| Formula | Space group | System | Theory | Remark | Result | experimental value |
|---|---|---|---|---|---|---|
| ZnLaPt2Al2 | P-3m1 | on the lattice of MgLaPt2Al2 | HSE | without LO-TO splitting | highest phonon wavenumber at q = 0 (without LO–TO splitting) 284 cm-1 | - |
| TaAg2Cu3 | #99 | 8 GPa | r²SCAN+D3(BJ)-ATM | - | volume per atom 13.7 A^3/atom | - |
| ordered SnSe0.5S1.5 | #166 | (0001) biaxial strain, ε = -1.2% | GGA-PBEsol | doubtful | total (electronic + ionic) dielectric constant 14.6 | - |
| Pb3CdSSe3 | #44 | (001) biaxial strain, ε = -1% | rVV10 | - | calculated lowest direct bandgap 1.029 eV | - |
| InAl4Sb4As | Cm | - | r²SCAN | - | hole conductivity effective mass (directional harmonic mean) 0.198 m₀ | - |
| BaSrLa4Ca2O10 | #97 | - | r²SCAN+D3(BJ)-ATM | - | ΔEf -3.28 eV per atom | - |
| CaCAs2 | #166 | - | DFT-LDA | - | ΔEf 0.35 eV per atom | - |
| Al2Te3 | #44 | - | DSH | - | calculated bandgap 1.97 eV | Al2Te3 (phase not stated): band gap 2.5 eV |